Compound; System; Functional; Remark; Result
low-cristobalite SiO2 (101) facet terminated by single silanols at 4.9/nm²; "C atom (bonded to 3 H and C; one of 6 alike) of intact adsorbed Al(NEt2)3, surface coverage 0.61 nm⁻²"; HSE06 ΔSCF on r2SCAN+rVV10 geometries; "not checked against measurements; at best metastable, as a reacted form is lower"; core-level C 1s binding-energy shift (relative to C bonded to 3 H and C in gaseous Al(NEt2)3) -0.21 eV
OH-terminated amorphous HfO2 (6.7 OH nm⁻²); "C atom (in a molecule with no bond to the surface; bonded to 3 C and Ru; one of 2 alike) of intact adsorbed Ru(EtCp)2, surface coverage 0.84 nm⁻²"; r2SCAN ΔSCF on r2SCAN+rVV10 geometries; "not checked against measurements; one small patch, and a learned potential made the glass"; "core-level C 1s binding-energy shift (relative to C bonded to 3 C and Ru in gaseous Ru(EtCp)2) -0.66 eV; initial-state part of the C 1s shift (relative to C bonded to 3 C and Ru in gaseous Ru(EtCp)2) 0.23 eV; final-state (screening) part of the C 1s shift (relative to C bonded to 3 C and Ru in gaseous Ru(EtCp)2) -0.89 eV"
alpha-Al2O3; pair made of carbon on the aluminum site and chlorine on the oxygen site, charge 0, atom: C with 2 O at 1.39 to 1.41 Å, 1 Cl at 2.01 Å and 1 Al at 2.17 Å, part of the defect; HSE06 ΔSCF on r2SCAN geometries; such values missed their lab check; ΔEB(C 1s) relative to C_Al (q = +1) -4.09 eV